## adsorbed cyclo-C(CHC)CCCHCH on the (211) surface of rhodium
rev-vdW-DF2 results
minimum bond length from adsorbed-species carbon to surface rhodium: 1.96 Å
longest carbon-carbon bond length in the adsorbate: 1.48 Å